Calculated properties

Q: What does r²SCAN give for yttrium copper silicide (YCu$_{2}$Si) (P6$_{3}$/mmc)?
A: The calculated density is 6.132 g/cc, the mean distance to the closest neighbouring atom is 2.540 angstrom, the unit cell dimension a is 4.057 angstrom, the lattice parameter c is 9.274 angstrom and the mean bond length between the Y site and its 14 nearest neighbours is 3.074 angstrom.

Q: What does GGA-PBEsol give for the Zr-Rh-Au compound Zr$_{2}$RhAu (P4/mmm)?
A: The calculated density is 11.20 g/cc, the mean distance to the closest neighbouring atom is 2.899 angstrom, the unit cell dimension a is 4.271 angstrom, the lattice parameter c is 3.922 angstrom and the mean bond length between the Rh site and its 12 nearest neighbours is 2.939 angstrom.

Task: estimate the r²SCAN result for CGePt$_{2}$Zr$_{2}$ (R3m).
Answer: calculated density 10.04 g/cc, mean distance to the closest neighbouring atom 2.515 angstrom, unit cell dimension a 4.260 angstrom, lattice parameter c 20.74 angstrom and mean bond length between the C site and its 4 nearest neighbours 2.607 angstrom

Task: estimate the HSE result for triclinic Cu2Al2Te2SeS (P1).
Answer: calculated density 4.793 g/cc, mean distance to the closest neighbouring atom 2.397 angstrom, unit cell dimension a 5.778 angstrom, unit-cell parameter b 5.773 angstrom, lattice parameter c 6.930 angstrom and average distance d$_{avg}$ from S to the 4 nearest atoms 2.315 angstrom

Q: What does r²SCAN give for yttrium copper sulfide (Y$_{3}$CuS$_{6}$) (P$\bar{1}$)?
A: The calculated density is 3.908 g/cc, the mean distance to the closest neighbouring atom is 2.496 angstrom, the unit cell dimension a is 4.135 angstrom, the unit-cell parameter b is 6.621 angstrom, the lattice parameter c is 8.355 angstrom and the average distance from the S site to the atoms in its nearest-neighbour shell is 2.586 angstrom.

Q: What does r²SCAN give for the Ti-Zn-In compound Ti$_{3}$Zn$_{2}$In (Cmmm)?
A: The calculated density is 6.458 g/cc, the mean distance to the closest neighbouring atom is 2.796 angstrom, the unit cell dimension a is 4.018 angstrom, the unit-cell parameter b is 12.04 angstrom, the lattice parameter c is 4.138 angstrom and the mean bond length between the In site and its 12 nearest neighbours is 2.897 angstrom.

Task: estimate the r²SCAN result for ScPdNi4 (F-43m) (-1.5% uniaxial strain along [110]).
Answer: calculated density 8.558 g/cc, mean distance to the closest neighbouring atom 2.480 angstrom, smallest first-neighbour distance of palladium 2.752 angstrom, distance from Pd to its farthest first-shell neighbor 2.918 angstrom and average transverse strain 0.449 %

Q: What does r²SCAN give for the Ta-Ag-Pd compound Ta$_{6}$AgPd$_{3}$ (Amm2)?
A: The calculated density is 14.87 g/cc, the mean distance to the closest neighbouring atom is 2.752 angstrom, the unit cell dimension a is 4.662 angstrom, the unit-cell parameter b is 4.662 angstrom and the mean bond length between the Pd site and its 14 nearest neighbours is 2.970 angstrom.